Calculated properties

| Compound | Symmetry | Case | Method | Result |
|---|---|---|---|---|
| rhombohedral K₆FeF₁₂ | No. 148 | - | HSE06 | maximum absolute local magnetic moment on Fe (atomic-sphere integration) 4.14 μ_B; maximum absolute local magnetic moment on F (atomic-sphere integration) 0.48 μ_B |
| orthorhombic Ba₆Au₂P | No. 58 | 197Au Mössbauer spectrum | r2SCAN | Mössbauer quadrupole splitting of gold 0.70 mm/s; electric field gradient Vzz at Au 6.61 ×10²¹ V/m²; quadrupole asymmetry parameter for gold 0.02 |
| trigonal ZnS | No. 156 | electrons | r2SCAN+SOC | thermoelectric power at 900 K and a carrier density of 1e+19 cm⁻³ -241 μV/K |
| tetragonal Y₂CoPt₄Ga₃ | No. 115 | - | r2SCAN | electric field gradient Vzz at Co 0.41 ×10²¹ V/m²; unsigned quadrupole coupling constant (QCC) of Co 4.20 MHz; position of the highest-frequency peak in the cobalt NQR spectrum 0.901 MHz |